Simulation summary

r2SCAN+rVV10 run on bare RuAl(110) surface, surface Ru atom (bonded to 6 Al and 4 Ru, and to Si and Cl of the adsorbate; 0.2 Å above the adsorbate-free surface's top heavy atom; one of 2 alike) beside reacted SiMeCl3 (split into CH3Si (on Al and Ru) and 3 × Cl (on Al and Ru)), coverage 1.00 per nm² (remark: other products may be lower) finished: shortest bond length Ru-Al = 2.58 Å, longest bond length Ru-Al = 2.74 Å, shortest bond length Ru-Ru = 2.82 Å, longest bond length Ru-Ru = 3.14 Å, bond length Ru-Si (to the adsorbate) = 2.26 Å, bond length Ru-Cl (to the adsorbate) = 2.50 Å